First-principles data

Ge-site Te (Te_Ge) in tetragonal ordered Ge0.25Si0.75 (P-4m2) (chemically ordered alloy, growth conditions giving the lowest formation energy, Δμ(Te) = -0.21 eV, Δμ(Ge) = 0 eV with respect to elemental Te and Ge) was studied in r²SCAN with HSE06 band edges (remark: not converged with the cell's size; not checked against measurements), where its formation energy E_f of the defect with charge 0 for a Fermi level at the top of the valence band equals 2.50 eV.
P at an interstitial site (P_i) in alpha-gallium oxide (R-3c) (at the chemical-potential limit giving the lowest formation energy, Δμ(P) = -0.71 eV (elemental reference)) was studied in r²SCAN with HSE06 band edges (remark: a lower state may be missing; not checked against measurements), where its formation energy E_f of the defect with charge +1 for a Fermi level at the top of the valence band equals 2.46 eV and its formation energy E_f of the defect with charge -1 for a Fermi level at the top of the valence band equals 11.85 eV.